formula	space group	system	functional	theoretical widest gap near the Fermi level [eV]	theoretical gap between filled and empty levels [eV]
orthorhombic SrCaAl4O8	No. 44	V(O) (q = 0) center (site 3 of 3), cell size N_atoms = 42	r2SCAN+D3(BJ)	3.513	3.513